Computed values

Ru<sub>3</sub>Mo (space group Pmmn, orthorhombic), (100)-oriented surface, terminated by Ru3Mo over Ru3Mo by r²SCAN -> outer atoms move out from slab middle (Mo) -0.12 Å, outer atoms move out from slab middle (Ru) -0.07 Å